* ordered Ba0.5Ca0.5Mg2P2 (Cmme): r²SCAN ΔH_f -0.99 eV atom⁻¹
* MgAl2Ga (I-4m2): r²SCAN computed bandgap energy 0.00 eV
* InMn2Rh3 (P4/mmm), +0.8% uniaxial strain along [001]: GGA-PBEsol a-axis lattice constant 3.042 Å, unit-cell parameter c 9.290 Å, crystal density 10.30 g cm⁻³, nearest-neighbor distance averaged over all atoms 2.623 Å, shortest In–X distance (X in the first shell) 2.760 Å, longest In bond length in the first coordination shell 3.178 Å
* Ta2B (I4/mcm), +3% uniaxial strain along [100], other dimensions held: vdW-DF-cx N(E) within ~0.2 eV of E_F 0.484 states/eV per atom
* Rb2Sc2As2S (I4/mmm): PET-MAD-S 1.6 (machine-learned potential) bulk modulus 29 GPa
* PbZnS2 (R-3m), at 1.5 GPa: vdW-DF cell volume per atom 22.4 Å3/atom
* ordered GaTe0.5S0.5 (R3m): rev-vdW-DF2 cell volume per atom 26.2 Å3/atom
* Zr2Ti2Au (Cmmm): PET-OMat-S (machine-learned potential) cell volume per atom 19.6 Å3/atom
* SrOs2O6 (P63/mcm): LDA cell volume per atom 13.3 Å3/atom
* Al4InGaP4As2 (Cm): GFN1-xTB (tight binding) cell volume per atom 22.3 Å3/atom
* Pt2Ti3Al5 (P4/mmm): mBEEF (remark: doubtful: it includes the strain energy of another functional's geometry) ΔH_f -0.75 eV atom⁻¹
* Sc3N (R-3c), -0.5% biaxial strain in the (10-10) plane: GGA-PBEsol cell volume per atom 17.4 Å3/atom